Simulation summary

| Formula | Symmetry | Theory | Result | measured |
|---|---|---|---|---|
| LaRhSi | P213 | r²SCAN | theoretical density 6.86 g/cm^3; decomposition energy (negative if stable) -35 meV atom⁻¹; cohesive energy E$_{c}$ 5.73 eV/atom; density of states at the Fermi level 0.306 per eV per atom | - |
| alpha-CrO(OH) | R3m | r2SCAN+U | theoretical density 4.06 g/cm^3 | CrO(OH) (bracewellite, Pnma): density 4.286 g/cm³ (calculated from X-ray cell) |
| monoclinic RbAu(IO$_{3}$)$_{4}$ | C2 | GGA-PBE | theoretical density 4.89 g/cm^3; decomposition energy (negative if stable) -15 meV atom⁻¹; cohesive energy E$_{c}$ 3.01 eV/atom | - |
| Cs2KRhBr6 | P21/c | GGA-PBE | theoretical density 3.99 g/cm^3; decomposition energy (negative if stable) 9 meV atom⁻¹; cohesive energy E$_{c}$ 2.88 eV/atom | - |
| tetragonal BiVO$_{4}$ | P4/nbm | GGA-PBE | theoretical density 6.89 g/cm^3; decomposition energy (negative if stable) 77 meV atom⁻¹; cohesive energy E$_{c}$ 5.30 eV/atom | BiVO4 (pucherite, Pbcn): density 6.69 g/cm³ |
| monoclinic B$_{2}$H$_{5}$Cl | P2$_{1}$ | r2SCAN+D4 | theoretical density 1.01 g/cm^3; decomposition energy (negative if stable) 4 meV atom⁻¹ | - |
| trigonal ReOs$_{3}$B$_{2}$ | P3m1 | r²SCAN | theoretical density 18.64 g/cm^3; decomposition energy (negative if stable) 61 meV atom⁻¹; cohesive energy E$_{c}$ 7.55 eV/atom; density of states at the Fermi level 0.38 per eV per atom | - |
| orthorhombic SbSBr | Pmc2$_{1}$ | r2SCAN+D4 | theoretical density 4.68 g/cm^3 | SbSBr (Pnma): density 4.94 g/cm³ (298 K, X-ray) |